DFT results

We ran r2SCAN with HSE06 band edges + a polaron self-interaction correction on silicon-site potassium (K_{Si}) in zirconium silicate in #141 (remark: a charge may not be stable; the host's gap may be too narrow; the carriers probably lie mostly on the host's atoms) and found that its ε(-1/-2) − Ev is 2.87 eV, its Ec − ε(-1/-2) is 3.58 eV, its ε(-2/-3) − Ev is 3.00 eV and its Ec − ε(-2/-3) is 3.45 eV.